Calculated properties

ErCd2 (P6/mmm) by r²SCAN → shortest Cd–Cd distance 2.82 angstrom, distance between the nearest erbium and cadmium atoms 3.30 angstrom
orthorhombic ScAsTe (Pnma) by r²SCAN → mean Sc Bader volume 11.5 Å^3, mean As Bader volume 23.2 Å^3, mean Te Bader volume 32.8 Å^3